Within optB88-vdW//rev-vdW-DF2, cyclo[CH(SiH2)CHCHCHCH] adsorbed on Si-terminated tetragonal MoSi2(112) (remark: the same calculation in rev-vdW-DF2 missed its lab check; the surface itself rearranges; some starts fell apart, so it may be short-lived) is found to have a reaction energy to form it from the gases SiH4, CH4 and H2 of 4.08 eV. Within ωB97M-V//ωB97X-D3(BJ), the gas-phase dissociation B2Br4 → BBr2 + BBr2 (parent molecule: diboron tetrabromide) (remark: not checked against measurements) is found to have a bond dissociation energy at 0 K of 4.44 eV. Within LC-ωPBE-D3(BJ)/SMD//B3LYP-D4, the aqueous-phase reaction of H2F3⁻ with Ge(GeH3)(OH)2-GeH3 (Ge cluster model) that breaks the Ge-Ge bond (3 further explicit waters, etchant at 1 mol/L, associative path) (remark: this method missed its lab check) is found to have a ΔGPC relative to isolated reactants (T = 25 °C) of 4.1 kJ mol⁻¹. e + WClBr4 → Br + WClBr3+ + 2e (dissociative ionization, gas phase) was studied in B2GP-PLYP-D3(BJ)//ωB97X-D3(BJ) (remark: not checked against measurements), where its thermochemical threshold Eth(0 K) equals 9.96 eV. Within r2SCAN, Nb on Ru's site in amorphous Ru50Ta50 (mean over sites) (remark: a learned potential made the glass) is found to have a Bader charge of Nb of 0.74 e, a QTAIM atomic volume of Nb of 14.1 Å3, a magnetic moment of Nb of 0.0 μ_B and a distance from Nb to its nearest neighbor of 2.52 angstrom. The etch step PF3(g) → F (on 2 Zn) + PF2 (on 1 O and 1 Zn) (PF3 breaking its P-F bond) on bare wurtzite ZnO(10-10) (1.34 nm² cell) was studied in r2SCAN+rVV10 (remark: the path starts from an adduct; the saddle covers only a later part of the step), where its zero-point correction to the activation barrier (from the start of the path) equals 0.00 eV. Ag_5 on single-layer WSe2 (lowest heaped or upright form) was studied in r2SCAN+rVV10 (remark: the program warned about an electronic state), where its shortest Ag-Ag internuclear distance in the cluster equals 2.66 angstrom, its nearest-neighbor distance to a surface Se atom equals 2.72 angstrom, its Q_Bader of the cluster equals 0.26 e, its Hirshfeld-partitioned net spin moment on the supported cluster equals 0.5 μ_B and its energy to detach the cluster from the support with its shape held frozen (positive if bound) equals 1.92 eV. TiI4 adsorbed on the clean NiSi(010) surface, indexed in the Pnma setting with b shortest (coverage 0.89 per nm², intact) was studied in r2SCAN+rVV10 (remark: not checked against measurements; partly dissociated, with a bond stretched by over 18%; the thin slab distorts; the surface is metastable, as it has a lower form; at best metastable, as a reacted form is lower in r2SCAN+rVV10), where its adsorption energy, negative when adsorption is favourable equals -2.93 eV. An O atom (bonded to 1 Ga and 2 Zn; 3.35 Å from the defect) at an O vacancy holding one H (charge +1; as H on metal; the missing O was bonded to 1 In and 3 Zn; nearest metals Zn at 1.7 Å, Zn at 1.9 Å, In at 2.2 Å, Zn at 2.5 Å and Ga at 3.6 Å) in amorphous In-Ga-Zn-O (In:Ga:Zn = 1:1:4) was studied in r2SCAN (remark: not checked against measurements; a learned potential made the glass; without the cell's charged background, about 0.2 eV higher per unit of positive charge; with the core hole its sign may differ), where its O 1s binding energy shift in the initial-state approximation, relative to the O mean in the pristine film equals -0.45 eV and its initial-state O 1s core-level binding energy shift relative to the same atom in the defect-free structure equals 0.08 eV. Al(N(CH3)2)(C2H5)2/Al3Ti(110) (Al-terminated) was studied in rev-vdW-DF2 (remark: some starts fell apart, so it may be short-lived), where its length of the longest C-N bond within the adsorbed species equals 1.48 angstrom. The band of the bend of OH bonded to Si (mixed with the Si-O stretch of OH bonded to Si; the 2nd highest in wavenumber of 4 such; one mode per cell) at the reacting site after the step O-H* + O-MoCl4* → (O)2MoCl3* + HCl (earlier: MoCl5 binds at O-H and loses Cl as HCl) on a-SiO2 with 4.1 surface OH sites per nm² (1.5 nm² cell) was studied in rev-vdW-DF2 (remark: not checked against measurements; one small patch, and a learned potential made the glass; the product may have lower forms), where its IR intensity per cell from the dynamic dipole normal to the surface equals 20 km/mol. Within HSE06 ΔSCF on r2SCAN geometries, a Ga atom (with a share of the trapped electrons; neighbours O at 1.84, 1.90 and 1.99 Å; nearest metal Zn at 2.51 Å; 1.69 Å from the defect) at an O vacancy (charge 0; the missing O was bonded to 1 In, 1 Ga and 2 Zn; nearest metals Ga at 1.7 Å, Zn at 1.8 Å, Zn at 2.3 Å, In at 2.4 Å and Zn at 3.2 Å) in InGaZnO4 (amorphous) (remark: not checked against measurements; a learned potential made the glass) is found to have a core-electron binding energy shift ΔCEBE of Ga 2p from the Ga mean in the defect-free film of -1.01 eV.